Computed values

crystal	symmetry	system	theory	remark	γ_surf [J m-2]
CsUAuSe₃	No. 63	(1 1 0) surface, 12.0 Å thick film	r²SCAN	doubtful: it includes the strain energy of another functional's geometry	0.41